DFT results

With rev-vdW-DF2, we obtain for the reaction Mo((CH3)3CN)2(N(CH3)2)2* → Mo((CH3)3CN)2(CH3NCH2)(N(CH3)2)* + H* on Mo(110) precovered with 1.7 N(CH3)2 per nm² (surface cell area 1.75 nm²) a C-H distance in the transition state (breaking bond) of 1.56 Å, a magnitude of the transition state's imaginary frequency (rigid slab) of 983 cm-1, a net Bader charge on the adsorbate in the transition state of -1.93 e and a zero-point correction to the forward barrier of -0.15 eV.